DFT results

Ta6FeRu5 in Immm, 99Ru Mössbauer parameters
functional: DFT-r2SCAN
mean IS (vs. metallic Ru): 0.01 mm/s

V3FeRu2 in Cmmm, 99Ru Mössbauer parameters
functional: DFT-r2SCAN
mean IS (vs. metallic Ru): 0.16 mm/s

Ru4Ir3 in P6_3/m, 99Ru Mössbauer parameters
functional: DFT-r2SCAN
mean IS (vs. metallic Ru): -0.07 mm/s

Mg2Ru5P3 in Cmc2_1, 99Ru Mössbauer parameters
functional: DFT-r2SCAN
mean IS (vs. metallic Ru): -0.44 mm/s

ZrRu3Ga2 in P4/mmm, 99Ru Mössbauer parameters
functional: DFT-r2SCAN
mean IS (vs. metallic Ru): -0.45 mm/s

Ru3RhGa4 in Pmmm, 99Ru Mössbauer parameters
functional: DFT-r2SCAN
mean IS (vs. metallic Ru): -0.60 mm/s

MnRu5Si4 in P4/mmm, 99Ru Mössbauer parameters
functional: DFT-r2SCAN
mean IS (vs. metallic Ru): -0.39 mm/s

Ta6NbRu3 in P2_1/m, 99Ru Mössbauer parameters
functional: DFT-r2SCAN
mean IS (vs. metallic Ru): -0.03 mm/s

Y2Ru4Ge3P in P4mm, 99Ru Mössbauer parameters
functional: DFT-r2SCAN
mean IS (vs. metallic Ru): -0.45 mm/s

Ti6MoRu5 in Immm, 99Ru Mössbauer parameters
functional: DFT-r2SCAN
mean IS (vs. metallic Ru): 0.04 mm/s

Nd2Ru3Ge5 in Ibam, 99Ru Mössbauer parameters
functional: DFT-r2SCAN
mean IS (vs. metallic Ru): -0.46 mm/s

Yb5Ru19P12 in P-62m, 99Ru Mössbauer parameters
functional: DFT-r2SCAN
mean IS (vs. metallic Ru): -0.39 mm/s

Cr2Ru3Rh4 in P-1, 99Ru Mössbauer parameters
functional: DFT-r2SCAN
mean IS (vs. metallic Ru): -0.01 mm/s

Ti6Ru5Ir in Immm, 99Ru Mössbauer parameters
functional: DFT-r2SCAN
mean IS (vs. metallic Ru): 0.01 mm/s

TaV4Ru5 in P4/mmm, 99Ru Mössbauer parameters
functional: DFT-r2SCAN
mean IS (vs. metallic Ru): 0.08 mm/s

TaRuSi in Ima2, 99Ru Mössbauer parameters
functional: DFT-r2SCAN
mean IS (vs. metallic Ru): -0.22 mm/s

TaNb2Ru5 in Pbam, 99Ru Mössbauer parameters
functional: DFT-r2SCAN
mean IS (vs. metallic Ru): -0.06 mm/s

MgNb2Ru3 in P4/mmm, 99Ru Mössbauer spectrum
functional: DFT-r2SCAN
mean IS (vs. metallic Ru): -0.09 mm/s

Y6Co2Ru in Immm, 99Ru Mössbauer parameters
functional: DFT-r2SCAN
mean IS (vs. metallic Ru): -0.05 mm/s

Sc5Ru6Si in Immm, 99Ru Mössbauer parameters
functional: DFT-r2SCAN
mean IS (vs. metallic Ru): -0.23 mm/s

Na2RuO3 in C2/c, 99Ru Mössbauer parameters
functional: DFT-r2SCAN
mean IS (vs. metallic Ru): -0.30 mm/s

Hf3Ru4Sn in Pmmm, 99Ru Mössbauer spectrum
functional: DFT-r2SCAN
mean IS (vs. metallic Ru): -0.30 mm/s

CaLa2Ru6P6 in Immm, 99Ru Mössbauer parameters
functional: DFT-r2SCAN
mean IS (vs. metallic Ru): -0.41 mm/s

Y5Ru4Si14 in P21/c, 99Ru Mössbauer spectrum
functional: DFT-r2SCAN
mean IS (vs. metallic Ru): -0.21 mm/s